| Compound | Case | Theory | Share of the mode's kinetic energy (on the defect's P) | Share of the mode's kinetic energy (on a P 2.33 Å from the defect's P) | Share of the mode's kinetic energy (on a Ga 2.25 Å from the defect's P) | Share of the mode's kinetic energy (on a nearby Ga) | Share of the mode's kinetic energy (on a Ga 2.26 Å from the defect's P) | Angle of the motion from the c axis (for the defect's P) [degrees] |
|---|---|---|---|---|---|---|---|---|
| hexagonal GaN | P substituting for N complexed with P substituting for N (P_{N}–P_{N}), charge +2, Cs symmetry, local vibrational mode: the 3rd highest of 4, in a phonon gap | r2SCAN meta-GGA | 0.38 | 0.37 | 0.06 | 0.06 | 0.05 | 36 |